DFT results

| compound | space group | system | theory | density of states within about 0.4 eV of the Fermi level [states/eV per atom] |
|---|---|---|---|---|
| Y8PTe4Se3 | R-3m, no. 166 | neutral He in an interstitial position, cell size N_atoms = 32 | r2SCAN | 0.389 |